S substituting for Ru at the Σ9 (221)[1-10] symmetric tilt grain boundary in CsCl-type RuAl, substituting on the most compressed Ru site, one solute atom per 0.80 nm² by r²SCAN (remark: not checked against measurements; the solute relaxes over 1 Å off that site) => energy change on moving the solute from a substitutional site in bulk RuAl to the segregation site -1.41 eV